{"compound": "Ti substituting for W at the (112)[1-10] symmetric tilt grain boundary in C11b WSi2", "system": "one solute atom per 0.82 nm²", "method": "RPBE", "remark": "not checked against measurements", "E_seg at the most stable segregation site, relative to a substitutional site in bulk WSi2 (negative if bound) [eV]": -0.74}
{"compound": "substitutional F at the O site in a-InGaZnO with In:Ga:Zn = 2:3:1", "system": "O site originally coordinated by Ga (1.87 Å) and two In (2.12 and 2.14 Å)", "method": "HISS", "remark": "a learned potential made the glass; not checked against measurements; one site in one model; includes a lasting rearrangement of the glass", "Ec − ε(1-/1+) [eV]": -0.01}
{"compound": "C2H4 on Si-CH3-terminated α-cristobalite SiO2(101) (4.9 Si-CH3 per nm²)", "system": "associative (non-dissociative) adsorption at 0.61 nm⁻²", "method": "r²SCAN+rVV10", "adsorbate charge state from Bader charge analysis (net charge, electron gain negative) [e]": 0.01, "adsorption-induced vacuum level shift [eV]": -0.02}
{"compound": "p(2×2)-O/Ir(111) (0.25 ML, fcc hollow)", "system": "surface O atom (bonded to Ir, and to Si of the adsorbate; 0.8 Å above the adsorbate-free surface's top heavy atom) beside reacted SiCl4 (split into Cl3Si (on Ir and O) and Cl (on Ir)), at a coverage of 0.98/nm²", "method": "r²SCAN on r²SCAN+rVV10 geometries", "remark": "other products may be lower", "Q_Bader of O (ground state) [e]": -1.35, "atoms-in-molecules (AIM) charge on O with the core vacancy present and its charge counted [e]": -0.84}
{"compound": "reconstructed, initially clean β-Ga2O3(010) slab with 2 Cl substituted for each of 0.7 O atoms per nm²", "system": "reaction O(surface) + 2 HCl(g) → 2 Cl(surface) + H2O(g), 1.37 nm² surface cell", "method": "HSE06//r²SCAN+rVV10", "remark": "not checked against measurements; a rebuilt layer, which a real surface needn't reach", "mean ΔE_rxn from zero up to this coverage [eV]": -2.78}
{"compound": "(0001) face of hexagonal-phase La2O3 after hydroxylation, with OH at an areal density of 10.0 nm⁻²", "system": "C atom (in C6H16HfN2; bonded to 3 H and C; one of 2 alike) of the adsorbed product of the step O-H* + O-Hf(NEtMe)3* → (O)2Hf(NEtMe)2* + HNEtMe (earlier: Hf(NEtMe)4 binds at O-H and loses NEtMe as HNEtMe), at a coverage of 0.83/nm²", "method": "PBEsol ΔSCF on r²SCAN+rVV10 geometries", "remark": "not checked against measurements; one of several forms of this termination; the surface is metastable, as it has a lower form; the product may have lower forms; a little less sure, as it converged slowly", "C 1s CLS (ref.: C bonded to 3 H and 1 C in gaseous Hf(NMeEt)4) [eV]": -1.58}
{"compound": "TiO2 in the α-PbO2 structure with 2 Ti replaced by Bi and 1 oxygen vacancy in a cell of 12 formula units", "system": "most stable of the configurations tested, unstressed", "method": "DFT-PBEsol", "remark": "the same calculation in r2SCAN+rVV10 missed its lab check; the rutile cell is partly reconstructed; the rutile cell can't hold a distortion that may lower it; the α-PbO2-type cell is partly reconstructed; these methods wrongly put other TiO2 phases below rutile; the α-PbO2-type cell's phonons weren't tested", "total energy with respect to the rutile phase [meV per formula unit]": -98.4}
{"compound": "beta-Si3N4", "space_group": "P6_3/m", "system": "Cr incorporated on the Si sublattice, charge -1, spin 3/2, about Cs symmetry, nucleus: N with 2 Si at 1.70 Å and 1 Cr at 1.89 Å, 1.89 Å from the atom with the most spin", "method": "PBEsol on HSE06 geometries", "¹⁴N isotropic hyperfine coupling constant [MHz]": -4.67, "¹⁴N anisotropic hyperfine constant b (A∥ = a + 2b) [MHz]": -0.29, "CQ(¹⁴N) [MHz]": -1.34, "Voronoi spin population of the atom [electrons]": 0.034}
{"compound": "SrNi2P4", "space_group": "Fddd", "system": "structure optimized with r2SCAN, axes chosen so that c > b > a", "method": "LAK + Boltzmann transport with a constant mean free path", "remark": "the same calculation in r2SCAN missed its lab check", "low-field Hall coefficient R0 for H ∥ a at T = 295 K [×10⁻¹⁰ m³/C]": 0.692, "ordinary RH (B ∥ b, B → 0, 295 K) [×10⁻¹⁰ m³/C]": -4.92, "normal Hall coefficient at 295 K in a weak magnetic field parallel to c (negative for n-type conduction) [×10⁻¹⁰ m³/C]": 1.15, "ordinary Hall coefficient R0 in the weak-field limit at 295 K, averaged over directions (negative for electron-like carriers) [×10⁻¹⁰ m³/C]": -1.03}
{"compound": "a 3-atom Ru cluster on Si(100)-(2×1), with one OH and one H on each dimer, and every OH on the same side of the row", "system": "lowest form found, including any reaction with the surface", "method": "DFT-PBEsol", "remark": "the same calculation in r2SCAN+rVV10 missed its lab check; an atom lies within the surface; it reacts with the surface, and a lower structure may well be missing", "Eb = [n E_adatom/slab − E_cluster/slab − (n − 1) E_slab]/n [eV]": 0.34, "energy per atom relative to the bulk metal [eV]": 1.00, "E_bind per atom, free-atom reference (positive = stable) [eV]": 6.77}
{"compound": "gas-phase reaction Zn(NEtMe)2 → Zn(NEtMe) + NEtMe", "method": "r²SCAN-D4//PBE0-D3(BJ)", "remark": "not checked against measurements", "enthalpy of bond dissociation at 298 K [kJ mol⁻¹]": 272.0}
{"compound": "wurtzite GaN with 8.33% Ca and 8.33% Si on the cation sublattice", "system": "(0001) film, equibiaxial strain +2%, one SQS realization, cell contents Ga40Ca4Si4N48", "method": "r²SCAN+rVV10", "remark": "not checked against measurements", "squared thickness-mode coupling factor k_t² [%]": 4.0}
{"compound": "clean RuAl(110) surface", "system": "F atom (bonded to Mo, and to Al of the surface; F-Mo 2.26 Å, F-surface Al 1.81 Å; one of 2 alike) of intact adsorbed MoF6, at a coverage of 1.00/nm²", "method": "RPBE ΔSCF on r²SCAN+rVV10 geometries", "remark": "its lab check passed, but had no case like this; partly dissociated, with a bond stretched by over 18%; at best metastable, as a reacted form is lower", "binding energy Eb of the fluorine 1s level with respect to the Fermi energy after calibration to one experimental line [eV]": 684.15}
{"compound": "rutile modification of TiO2", "system": "(110) film at +3% biaxial strain, space group Ima2, the ideal rutile cell's axes a ≤ b, single domain at 0 K and fixed strain", "method": "r²SCAN+rVV10 with PBEsol's Born charges and ε∞", "remark": "this method missed its lab check; the cell is polar, so this may be a frozen ferroelectric's response; undoped rutile TiO2 comes out much too soft", "average total (electronic + ionic) dielectric constant": 183, "static out-of-plane permittivity": 103, "static dielectric constant along a": 118, "static relative permittivity along the b axis": 118, "static permittivity εc": 313}
{"compound": "gaseous FeCl2(CO)3", "system": "name: tricarbonyldichloroiron", "method": "ωB97M-V without VV10//ωB97X-D3(BJ)", "remark": "a ground state's spin is unsure", "total dipole moment [D]": 2.83}
{"compound": "CH3C(CH2)NH2 adsorbed on Mo/N-terminated β-Mo2N(001)", "method": "rev-vdW-DF2", "remark": "this method missed its lab check on binding energies", "ΔG of adsorption at 200 °C and a pressure of 10 Pa, harmonic adsorbate model [eV]": -0.83, "ΔG of adsorption at 300 °C and a pressure of 10 Pa, harmonic adsorbate model [eV]": -0.53, "ΔG of adsorption at 400 °C and a pressure of 10 Pa, harmonic adsorbate model [eV]": -0.24}
{"compound": "Σ59 (7-13)[11-2] symmetric tilt CSL boundary in Au (fcc)", "method": "DFT-r2SCAN", "remark": "not checked against measurements", "bulk cleavage energy on the grain boundary planes [J/m2]": 2.19}
{"compound": "aqueous cleavage of the Si-O bond of Si(CH3)(OCH3)(CH2OC(O)(C(CH3)(=CH2)))-OCH3 by acid hydrolysis with H3O⁺", "system": "microsolvated by 3 extra waters, 1 mol/L etchant, associative route", "method": "ωB97M-V/C-PCM//B3LYP-D4", "remark": "this method missed its lab check; the change with temperature is unreliable; probably too high, as the hydronium must stay beside the bond", "log10 of the pseudo-first-order Eyring rate constant per bond in s⁻¹ at 80 °C and 1 mol/L etchant": 0.6, "log10 of the pseudo-first-order Eyring rate constant per bond in s⁻¹ at 160 °C and 1 mol/L etchant": 1.0}
{"compound": "aqueous half-reaction [MoF2(OH)2(H2O)2] + e⁻ ⇌ [MoF2(OH)2(H2O)2]⁻", "method": "ωB97M-V/C-PCM//B3LYP-D4 with no outer waters and a literature proton hydration energy", "remark": "the same calculation in ωB97M-V/SMD missed its lab check", "E°_red (vs. SHE) [V]": -0.76}
{"compound": "aqueous reaction HF + H3FO6Si4 (SMILES F[Si]12O[SiH]3O[SiH](O[SiH](O3)O1)O2) → H4F2O6Si4 (SMILES O[SiH]1O[SiH]2O[SiH](O1)O[Si](F)(F)O2)", "system": "undissociated species, c = 1 mol/L, pure H2O as implicit solvent only", "method": "ωB97M-V/SMD//B3LYP-D4", "remark": "checked against only a few measurements; the continuum hydrates HF too weakly", "ΔrG(25 °C) [kJ mol⁻¹]": -80.3, "change in electronic energy on reaction [kJ mol⁻¹]": -112.2}
{"compound": "bond scission in a free (SiH3)2O molecule to form SiH3 and SiH3O", "method": "PBE0-D3(BJ)//ωB97X-D3(BJ)", "remark": "not checked against measurements", "D_0 [eV]": 5.21}
{"compound": "interstitial N in a metal/insulator/metal stack of amorphous SiO2 between W(110) electrodes, with 1.8 more O per nm²", "system": "separation of 1.3 Å from the electrode's top atomic plane facing interface 1, areal concentration 8.8×10¹³ cm⁻²", "method": "DFT-r2SCAN", "remark": "one site in one model", "Bader charge transfer from defect to electrode, in electrons gained by the electrode": -0.53, "shortest bond length of the N atom, to Si [Å]": 1.75, "net Bader charge of the N atom [e]": -1.75}
{"compound": "flat, adsorbate-free fcc Cu(110) surface", "system": "(1×1) surface cell", "method": "r²SCAN + Boltzmann transport", "remark": "this method missed its lab check", "1 − p, with p the Fuchs specularity parameter (0 for specular reflection)": 0.109, "surface-scattering contribution to the resistivity–thickness product per surface, thick-film limit, averaged over current directions [μΩ cm nm]": 1.43, "resistivity size-effect coefficient per surface, Δρ × t, thick-film limit, transport along [1-10] [μΩ cm nm]": 0.41, "resistivity size-effect coefficient per surface, Δρ × t, thick-film limit, transport along [001] [μΩ cm nm]": 2.44, "fraction of drift momentum lost in electron scattering, 1 - p, before relaxation (0 if specular)": 0.113, "surface-scattering contribution to the resistivity–thickness product per surface, thick-film limit, for fully diffuse scattering (p = 0) [μΩ cm nm]": 13.15}
{"compound": "amorphous In-Zn oxide (In:Zn = 1:1)", "system": "hydroxyl's H at interstitial H (charge +1)", "method": "HSE06 on r²SCAN geometries", "remark": "such values missed their lab check, which had only other elements; a learned potential made the glass; some sites aren't minima in HSE06; most sites include a lasting rearrangement of the glass", "unsigned quadrupolar coupling C_Q of the ²H nucleus, average of the 3 sites where its oxygen atom has bonds to 1 In and 2 Zn [MHz]": 0.256, "size of the quadrupole coupling C_Q of ²H (mean over the 3 sites where its O is bonded to 3 Zn) [MHz]": 0.192}
{"compound": "Ge dangling bond with mixed back-bonding (two Si, one Ge) near SiO2-covered relaxed Si0.25Ge0.75(001)", "system": "1.4 Å into the Si0.25Ge0.75 from interface 1, total charge +1, reaction: Ge-H + H on an anion → bare Ge + H2", "method": "HISS", "remark": "one path at one site in one model; the reactants have a lower arrangement; the same calculation in HSE06 missed its lab check", "ETS − EIS [eV]": 0.25, "reaction energy [eV]": -0.20}
{"compound": "w-AlN:B with B at 20.8% of cation sites", "system": "fully relaxed, one Al38B10N48 SQS, lowest unconstrained polarization switching pathway found for 48 f.u.", "method": "HSE06 on r²SCAN+rVV10 geometries", "calculated E_gap (at the transition state) [eV]": 5.33}
{"compound": "breakup of the free WF4(NH2)⁻ ion into separated WF4 and NH2⁻ fragments", "method": "ωB97M-V//ωB97X-D3(BJ)", "remark": "not checked against measurements", "dissociation energy at 0 K [eV]": 4.46}
{"compound": "O-vacancy defect near the interface between SiO2 and Si(110)", "system": "distance to interface 2 = 4.7 Å, in a-SiO2, Si coordination number 2", "method": "DFT-HSE06", "remark": "one site in one model; one charge is only metastable; this method missed its lab check; includes rebonding", "ΔQ (+1/0) [amu^½ Å]": 18.8}
{"compound": "gas-phase DEA channel Mo(CO)5(PF3) + e⁻ → Mo(CO)5 + PF3⁻", "method": "ωB97M-V//ωB97X-D3(BJ)", "remark": "not checked against measurements", "thermochemical threshold Eth(0 K) [eV]": 1.96}
{"compound": "gaseous SbCl2", "system": "name: antimony dichloride", "method": "PBE0-D3(BJ)//ωB97X-D3(BJ)", "remark": "not checked against measurements; a ground state's spin is unsure", "electron affinity (adiabatic) [eV]": 1.79, "first VDE of the corresponding monoanion [eV]": 1.90}
{"compound": "an N dangling bond (backed by two Si and one Ga) near the interface of Si3N4 on the polar faces of GaN", "system": "1.1 Å into the amorphous Si3N4 from interface 1, the Ga face, (0001), of GaN against Si3N4, total charge 0, reaction: N• + H2 → N-H + H", "method": "HSE06 + transition-state theory with a kT/h prefactor", "remark": "one path at one site in one model; the released atom ends up bonded, not free; an end point may not be fully relaxed; more than one step, with one saddle converged; not checked against measurements", "log10 of the ZPE-corrected forward rate constant in s⁻¹ at 125 °C": 10.7, "log10 of the ZPE-corrected forward rate constant in s⁻¹ at 400 °C": 11.8}
{"compound": "gaseous Sn(SiH3)3", "system": "name: tris(silyl)tin", "method": "ωB97M-V//ωB97X-D3(BJ)", "remark": "not checked against measurements", "vertical ionization energy [eV]": 7.41, "adiabatic ionisation energy [eV]": 6.76, "electron affinity (vertical) [eV]": 1.74, "electron affinity (adiabatic) [eV]": 2.59, "first VDE of the corresponding monoanion [eV]": 3.33}